Computed values

Calculations on Br on O's site in alpha-quartz SiO2 [P3221] (net spin 0 μB at charge +1 and 1 μB at charge 0) with r²SCAN (remark: such values missed their lab check) yield a Franck–Condon energy EFC in final charge state +1, from the ground-state geometry of initial charge state 0 of 3.07 eV. With HISS, we obtain for a Pd-on-Al substitution in α-Al2O3 [R-3c] (net spin 1 μB at charge -2 and 0 μB at charge -3) (remark: such values missed their lab check) a Franck–Condon energy EFC in final charge state -2, from the ground-state geometry of initial charge state -3 of 1.58 eV, a Huang–Rhys factor in charge state -2, starting from the geometry of charge state -3 of 62, an effective vibrational quantum ħΩ at charge -2 along the generalized coordinate Q between charge states -2 and -3 of 20 meV, a Franck–Condon energy EFC in final charge state -3, from the ground-state geometry of initial charge state -2 of 1.79 eV, a Huang–Rhys factor in charge state -3, starting from the geometry of charge state -2 of 77 and an effective vibrational quantum ħΩ at charge -3 along the generalized coordinate Q between charge states -2 and -3 of 19 meV. With HSE, we obtain for an Y-on-Hf substitution in monoclinic HfO2 (net spin 2 μB at charge +1 and 1 μB at charge 0) (remark: the same atoms are lower as another defect; from an extrapolated curve; such values missed their lab check) a Franck–Condon energy EFC in final charge state +1, from the ground-state geometry of initial charge state 0 of 1.04 eV and a Huang–Rhys factor in charge state +1, starting from the geometry of charge state 0 of 38. With HISS, we obtain for a Si-on-N substitution in GaN (net spin 1 μB at charge +2 and 2 μB at charge +1, in a metastable form at charge +2) (remark: one charge is never the lowest (negative U); the same atoms are lower as another defect; such values missed their lab check) a Franck–Condon energy EFC in final charge state +2, from the ground-state geometry of initial charge state +1 of 0.50 eV, a Huang–Rhys factor in charge state +2, starting from the geometry of charge state +1 of 13, an effective vibrational quantum ħΩ at charge +2 along the generalized coordinate Q between charge states +2 and +1 of 31 meV, a Franck–Condon energy EFC in final charge state +1, from the ground-state geometry of initial charge state +2 of 0.63 eV, a Huang–Rhys factor in charge state +1, starting from the geometry of charge state +2 of 15 and an effective vibrational quantum ħΩ at charge +1 along the generalized coordinate Q between charge states +2 and +1 of 38 meV. Calculations on Mg on Ga's site in beta-Ga2O3 [C2/m] (on the Ga site with 6 O neighbours at a mean 2.00 Å, net spin 1 μB at charge 0 and 0 μB at charge -1) with HSE (remark: this level is far from its measurements; from an extrapolated curve; such values missed their lab check) yield a Franck–Condon energy EFC in final charge state 0, from the ground-state geometry of initial charge state -1 of 1.08 eV and a Huang–Rhys factor in charge state 0, starting from the geometry of charge state -1 of 29. Calculations on a Zr monovacancy in ordered Hf0.5Zr0.5O2 [Pc] (net spin 0 μB at charge -2 and 1 μB at charge -3, in a metastable form at charge -2) with HISS (remark: a lower electronic state was found; one charge is never the lowest (negative U); such values missed their lab check) yield a Franck–Condon energy EFC in final charge state -2, from the ground-state geometry of initial charge state -3 of 3.15 eV. Calculations on a carbon–silicon divacancy in 4H-CSi [P6_3mc] (on the hexagonal site of Si and the quasi-cubic site of C, net spin 2 μB at charge 0 and 1 μB at charge -1, in a metastable form at charge -1) with r²SCAN (remark: the spin is unsure; such values missed their lab check) yield a Franck–Condon energy EFC in final charge state 0, from the ground-state geometry of initial charge state -1 of 0.29 eV, a Huang–Rhys factor in charge state 0, starting from the geometry of charge state -1 of 4.9, an effective vibrational quantum ħΩ at charge 0 along the generalized coordinate Q between charge states 0 and -1 of 49 meV, a Franck–Condon energy EFC in final charge state -1, from the ground-state geometry of initial charge state 0 of 0.30 eV, a Huang–Rhys factor in charge state -1, starting from the geometry of charge state 0 of 4.7 and an effective vibrational quantum ħΩ at charge -1 along the generalized coordinate Q between charge states 0 and -1 of 53 meV. Calculations on a La monovacancy in hexagonal La2O3 [P-3m1] (net spin 1 μB at charge 0 and 0 μB at charge -1, in a metastable form at charge 0) with r²SCAN (remark: the same atoms are lower as another defect; from an extrapolated curve; such values missed their lab check) yield a Franck–Condon energy EFC in final charge state 0, from the ground-state geometry of initial charge state -1 of 0.37 eV and a Huang–Rhys factor in charge state 0, starting from the geometry of charge state -1 of 9.2. Calculations on Ru on Zr's site in monoclinic ZrO2 [P21/c] (net spin 1 μB at charge -1 and 0 μB at charge -2) with HSE (remark: such values missed their lab check) yield a Franck–Condon energy EFC in final charge state -1, from the ground-state geometry of initial charge state -2 of 0.94 eV, a Huang–Rhys factor in charge state -1, starting from the geometry of charge state -2 of 20, an effective vibrational quantum ħΩ at charge -1 along the generalized coordinate Q between charge states -1 and -2 of 40 meV, a Franck–Condon energy EFC in final charge state -2, from the ground-state geometry of initial charge state -1 of 0.86 eV, a Huang–Rhys factor in charge state -2, starting from the geometry of charge state -1 of 19 and an effective vibrational quantum ħΩ at charge -2 along the generalized coordinate Q between charge states -1 and -2 of 36 meV. With HSE, we obtain for an oxygen–zinc divacancy in GaInO4Zn [P2/m] (with its cations ordered, on the O site with 2 Ga + 2 Zn neighbours at a mean 1.99 Å, net spin 0 μB at charge +2 and 1 μB at charge +1, in a metastable form at charge +1) (remark: one charge is never the lowest (negative U); such values missed their lab check) a Franck–Condon energy EFC in final charge state +2, from the ground-state geometry of initial charge state +1 of 1.38 eV, a Huang–Rhys factor in charge state +2, starting from the geometry of charge state +1 of 52, an effective vibrational quantum ħΩ at charge +2 along the generalized coordinate Q between charge states +2 and +1 of 23 meV, an effective vibrational quantum ħΩ at charge +1 along the generalized coordinate Q between charge states +2 and +1 of 21 meV and an emission FWHM at 0 K for hole capture in charge state +1 of 0.51 eV. With r²SCAN, we obtain for an Y-on-Si substitution in zinc-blende Si0.5Ge0.5 (an ordered alloy, net spin 1 μB at charge 0 and 0 μB at charge -1) (remark: such values missed their lab check) a Franck–Condon energy EFC in final charge state 0, from the ground-state geometry of initial charge state -1 of 0.16 eV, a Huang–Rhys factor in charge state 0, starting from the geometry of charge state -1 of 27, an effective vibrational quantum ħΩ at charge 0 along the generalized coordinate Q between charge states 0 and -1 of 6 meV, a Franck–Condon energy EFC in final charge state -1, from the ground-state geometry of initial charge state 0 of 0.17 eV, a Huang–Rhys factor in charge state -1, starting from the geometry of charge state 0 of 18 and an effective vibrational quantum ħΩ at charge -1 along the generalized coordinate Q between charge states 0 and -1 of 9 meV. Calculations on a single vacancy in Si (net spin 0 μB at charge +2 and 1 μB at charge +1) with r²SCAN (remark: one charge would lose its carrier to a band; may be wrong, to judge by measurements; such values missed their lab check) yield a Franck–Condon energy EFC in final charge state +2, from the ground-state geometry of initial charge state +1 of 0.08 eV, a Huang–Rhys factor in charge state +2, starting from the geometry of charge state +1 of 4.6, an effective vibrational quantum ħΩ at charge +2 along the generalized coordinate Q between charge states +2 and +1 of 16 meV, a Franck–Condon energy EFC in final charge state +1, from the ground-state geometry of initial charge state +2 of 0.06 eV, a Huang–Rhys factor in charge state +1, starting from the geometry of charge state +2 of 3.6 and an effective vibrational quantum ħΩ at charge +1 along the generalized coordinate Q between charge states +2 and +1 of 15 meV. With HSE, we obtain for a C-on-N substitution in β-N4Si3 (on the N site with 3 Si neighbours at a mean 1.73 Å, net spin 0 μB at charge +1 and 1 μB at charge 0) (remark: such values missed their lab check) a Franck–Condon energy EFC in final charge state +1, from the ground-state geometry of initial charge state 0 of 1.25 eV and a Franck–Condon energy EFC in final charge state 0, from the ground-state geometry of initial charge state +1 of 3.49 eV. With HSE, we obtain for Co on Ge's site in diamond-cubic Ge [Fd-3m] (net spin 2 μB at charge -1 and 3 μB at charge -2) (remark: this level is far from its measurements; such values missed their lab check) a Franck–Condon energy EFC in final charge state -1, from the ground-state geometry of initial charge state -2 of 0.03 eV, a Huang–Rhys factor in charge state -1, starting from the geometry of charge state -2 of 2.5, an effective vibrational quantum ħΩ at charge -1 along the generalized coordinate Q between charge states -1 and -2 of 13 meV, a Franck–Condon energy EFC in final charge state -2, from the ground-state geometry of initial charge state -1 of 0.04 eV, a Huang–Rhys factor in charge state -2, starting from the geometry of charge state -1 of 2.8 and an effective vibrational quantum ħΩ at charge -2 along the generalized coordinate Q between charge states -1 and -2 of 14 meV. Calculations on a Pd-on-Zn substitution in OZn (net spin 2 μB at charge +2 and 3 μB at charge +1) with HSE (remark: a lower electronic state was found; such values missed their lab check) yield a Franck–Condon energy EFC in final charge state +1, from the ground-state geometry of initial charge state +2 of 1.66 eV.